DFT (PBEsol) gives S substituting for As (next to 3 As and 1 Fe) in FeAs4 in C2/m (1 in 24) (remark: doubtful: the reference from which the result counts may be unsound) a ΔE_sub of 0.28 eV. PET-OMat-S (machine-learned potential) predicts that Mn substituting for Cu in AuCu3 in P63/mmc (1 in 18) has a ΔE_sub of 0.12 eV. r2SCAN meta-GGA gives S_N (site 2 of 2) in orthorhombic ZnSiN2 in Pna21, no. 33 (1-in-16 replacement) (remark: doubtful) a ΔE_sub of 4.02 eV. PET-OMat-S (machine-learned potential) gives Zn substituting for Cu in V4AuCuC2 in P-6m2 (1 in 4) a ΔE_sub of -0.49 eV. r2SCAN meta-GGA predicts that Ag_K in monoclinic KCuBi2S4 in P21, no. 4 (1-in-4 replacement) has a ΔE_sub of 3.05 eV. BLYP gives Pb_Ge in tetragonal CaPtGeSi2 in I4mm, no. 107 (1-in-9 replacement) (remark: doubtful: it includes the strain energy of another functional's geometry) a ΔE_sub of 1.05 eV. MS-PBEl predicts that Pd_Cu in orthorhombic LaCuO3 in Imma, no. 74 (1-in-8 replacement) (remark: doubtful: it includes the strain energy of another functional's geometry) has a ΔE_sub of -0.11 eV. BEEF-vdW gives Mg_Sn in hexagonal ordered Ti2CGe0.5Sn0.5 in P-6m2, no. 187 (1-in-4 replacement) (remark: doubtful) a ΔE_sub of 0.26 eV. PET-OMat-S (machine-learned potential) predicts that Si_Sb in orthorhombic Cs2TlSb in Imm2, no. 44 (1-in-9 replacement) has a ΔE_sub of 1.90 eV. r2SCAN meta-GGA predicts that Ge_Si (site 2 of 2) in 4H-SiC (1-in-16 replacement) has a ΔE_sub of 1.40 eV. PET-OMat-S+D3(BJ) (machine-learned potential) gives Hf substituting for Bi (site 2 of 2) in Bi2O2ClBr in P4mm (1 in 8) a ΔE_sub of -3.75 eV. SOGGA11 gives Fe substituting for Ni (12-fold site) in ZrNi5Si in P4/mmm (1 in 20) a ΔE_sub of 0.45 eV. DFT (PBEsol) gives Ta substituting for Li (site 2 of 2) in hexagonal LiO in P63/mmc (1 in 16) (remark: doubtful) a ΔE_sub of -6.89 eV. r2SCAN meta-GGA gives Pt_Ga in NaCl-type GaTe (1-in-27 replacement) (remark: doubtful) a ΔE_sub of -0.80 eV. r2SCAN meta-GGA predicts that Mg_In (site 1 of 2) in tetragonal CaIn6Sn in P4/mmm, no. 123 (1-in-24 replacement) has a ΔE_sub of -0.02 eV. PET-OMat-S (machine-learned potential) gives Ga_Pt in tetragonal FePt2Ni9 in P4/mmm, no. 123 (1-in-8 replacement) a ΔE_sub of -0.75 eV.